DFT results

With harmonic transition-state theory on optB88-vdW//rev-vdW-DF2, we obtain for the reaction RhCp(CO)2* → Rh(CO)2* + (Cp)* on Rh(211) precovered with 7.3 CO per nm² (1.78 nm² cell) (remark: the same calculation in rev-vdW-DF2 missed its lab check on clean surfaces' barriers; the barrier may be too high, as the path starts above the reactants' lowest state; may be too fast, as any rise to the separated fragments isn't counted) a log10 of the rate constant of the forward reaction in s⁻¹ at 200 °C of 3.1, a log10 of the rate constant of the forward reaction in s⁻¹ at 300 °C of 4.7, a log10 of the rate constant of the forward reaction in s⁻¹ at 400 °C of 5.8 and a log10 of the reactive uptake coefficient at 300 °C, excluding site blocking by the layer of 0.0. With harmonic transition-state theory on rev-vdW-DF2, we obtain for the reaction Hf(CH3O)(MeCp)2(CH3)(NH2)* → Hf(CH3O)(MeCp)2(NH2)* + CH3* on Hf/N-terminated HfN(100) (remark: this method missed its lab check on barriers; only an estimate, as no saddle converged) a log10 of the rate constant of the forward reaction in s⁻¹ at 200 °C of 2.9, a log10 of the rate constant of the forward reaction in s⁻¹ at 300 °C of 4.7, a log10 of the rate constant of the forward reaction in s⁻¹ at 400 °C of 5.9 and a log10 of the reverse rate constant in s⁻¹ at 300 °C, per site at unit coverages of -5.8. Calculations on MoOF4* + Si* → MoOF3* + SiF* on Mo(110) (10.7 Si/nm² precoverage) (slab cell with a surface area of 1.12 nm²) with harmonic transition-state theory on r2SCAN+rVV10//rev-vdW-DF2 (remark: the same calculation in rev-vdW-DF2 missed its lab check on clean surfaces' barriers; an adsorbed state may be short-lived; a lower path, on which other bonds change too, may exist; the barrier may be too low, as DFT didn't follow the whole path; DFT didn't follow the whole path; may be too fast, as any rise to the separated fragments isn't counted) yield a lg(kf/s⁻¹) at 200 °C, site-normalised, unit coverages of 3.9, a lg(kf/s⁻¹) at 300 °C, site-normalised, unit coverages of 5.4 and a lg(kf/s⁻¹) at 400 °C, site-normalised, unit coverages of 6.4. Calculations on decomposition of adsorbed Cu(CH3C(CH2)CH3) to Cu* plus CH3C(CH2)CH3* on the θ-CuAl2(101) surface terminated by Al and Cu with harmonic transition-state theory on rev-vdW-DF2 (remark: this method missed its lab check on barriers) yield a log10 of the rate constant of the forward reaction in s⁻¹ at 200 °C of 6.7, a log10 of the rate constant of the forward reaction in s⁻¹ at 300 °C of 7.7, a log10 of the rate constant of the forward reaction in s⁻¹ at 400 °C of 8.4 and a log10 of the reverse rate constant in s⁻¹ at 300 °C, per site at unit coverages of 8.5. With harmonic transition-state theory on r2SCAN+rVV10//rev-vdW-DF2, we obtain for the dissociation of adsorbed NH3 into NH2* and H* on Ru(10-15) carrying 0.6 p-cymene per nm² (1.69 nm² cell, cymene: p-cymene) (remark: the same calculation in rev-vdW-DF2 missed its lab check on clean surfaces' barriers; the barrier may be too high, as the path starts above the reactants' lowest state; the search may have missed a lower arrangement of the layer) a log10 of the rate constant of the forward reaction in s⁻¹ at 200 °C of 4.5, a log10 of the rate constant of the forward reaction in s⁻¹ at 300 °C of 5.9, a log10 of the rate constant of the forward reaction in s⁻¹ at 400 °C of 6.9 and a log10 of the reverse rate constant in s⁻¹ at 300 °C, per site at unit coverages of -2.2. Calculations on the reaction BH3* → BH2* + H* on Ir(111) precovered with 1.9 acac per nm² (1.61 nm² cell, acac: acetylacetonate) with harmonic transition-state theory on r2SCAN+rVV10//rev-vdW-DF2 (remark: the same calculation in rev-vdW-DF2 missed its lab check on clean surfaces' barriers; the saddle is mainly another motion than the bond's breaking; further bonds break past the saddle) yield a log10 of the rate constant of the forward reaction in s⁻¹ at 200 °C of 12.2, a log10 of the rate constant of the forward reaction in s⁻¹ at 300 °C of 12.3, a log10 of the rate constant of the forward reaction in s⁻¹ at 400 °C of 12.4 and a log10 of the reverse rate constant in s⁻¹ at 300 °C, per site at unit coverages of 11.8. Calculations on the reaction RuH(PF3)4* → Ru(PF3)4* + H* on Al/Ru-terminated RuAl(110) with harmonic transition-state theory on rev-vdW-DF2 (remark: this method missed its lab check on barriers; the barrier may be too low, as DFT didn't follow the whole path) yield a log10 of the rate constant of the forward reaction in s⁻¹ at 200 °C of 10.6, a log10 of the rate constant of the forward reaction in s⁻¹ at 300 °C of 11.0, a log10 of the rate constant of the forward reaction in s⁻¹ at 400 °C of 11.3 and a log10 of the reverse rate constant in s⁻¹ at 300 °C, per site at unit coverages of 6.9. Calculations on the reaction Hacac* → acac* + H* on Ni/Si-terminated NiSi(010) (axes b < a < c) (Hacac: acetylacetone (enol), acac: acetylacetonate) with harmonic transition-state theory on rev-vdW-DF2 (remark: this method missed its lab check on barriers) yield a log10 of the rate constant of the forward reaction in s⁻¹ at 200 °C of 11.4, a log10 of the rate constant of the forward reaction in s⁻¹ at 300 °C of 11.7, a log10 of the rate constant of the forward reaction in s⁻¹ at 400 °C of 11.9, a log10 of the reverse rate constant in s⁻¹ at 300 °C, per site at unit coverages of 2.7 and a log10 of the fraction of gas-phase collisions with the surface that lead to reaction at 300 °C of 0.0. Calculations on *MoF6 + *H → *MoF5 + *HF on tetragonal MoSi2(112), Si-terminated, with 7.3 H/nm² preadsorbed (slab cell with a surface area of 1.24 nm²) with harmonic transition-state theory on rev-vdW-DF2 (remark: this method missed its lab check on clean surfaces' barriers; the layer rearranges into a higher form than its reference, and a lower one may exist; a ligand has nearly left the adsorbed molecule; a lower path, on which other bonds change too, may exist; may be too fast, as any rise to the separated fragments isn't counted) yield a lg(kf/s⁻¹) at 200 °C, site-normalised, unit coverages of -12.9, a lg(kf/s⁻¹) at 300 °C, site-normalised, unit coverages of -8.2 and a lg(kf/s⁻¹) at 400 °C, site-normalised, unit coverages of -4.8. With harmonic transition-state theory on optB88-vdW//rev-vdW-DF2, we obtain for the reaction acac* → CH3C(O)CHC(CH2)O* + H* on Al/Cu-terminated η2-CuAl(001) (axes b < c < a) (acac: acetylacetonate) (remark: the same calculation in rev-vdW-DF2 missed its lab check on barriers) a log10 of the rate constant of the forward reaction in s⁻¹ at 200 °C of 5.5, a log10 of the rate constant of the forward reaction in s⁻¹ at 300 °C of 6.5, a log10 of the rate constant of the forward reaction in s⁻¹ at 400 °C of 7.2 and a log10 of the reverse rate constant in s⁻¹ at 300 °C, per site at unit coverages of 2.4. With harmonic transition-state theory on optB88-vdW//rev-vdW-DF2, we obtain for AlH(CH3)2* → AlH(CH3)* + CH3* over NiAl(110) terminated by Al and Ni, CH3 precoverage 5.3 nm⁻² (slab cell with a surface area of 0.94 nm²) (remark: the same calculation in rev-vdW-DF2 missed its lab check on clean surfaces' barriers) a log10 of the rate constant of the forward reaction in s⁻¹ at 200 °C of 6.8, a log10 of the rate constant of the forward reaction in s⁻¹ at 300 °C of 7.8, a log10 of the rate constant of the forward reaction in s⁻¹ at 400 °C of 8.5, a log10 of the reverse rate constant in s⁻¹ at 300 °C, per site at unit coverages of 10.9 and a log10 of the reactive uptake coefficient at 300 °C, excluding site blocking by the layer of 0.0.